Within LDA, monoclinic cadmium tin oxide CdSnO3 (C2/m, monoclinic) (ε_biax = -0.8% in the (100) plane) is found to have a mean electron mass of 0.18 electron masses.
Within PBE, rutile GeO2 (ε_[100] = -1.6%, uniaxial) is found to have a mean electron mass of 0.21 electron masses.